Simulation summary

gas-phase dissociation GeMe3(OSiMe3) → GeMe2(OSiMe3) + CH3
functional: B2GP-PLYP-D3(BJ)//ωB97X-D3(BJ)
remark: not checked against measurements
bond dissociation energy at 0 K: 3.40 eV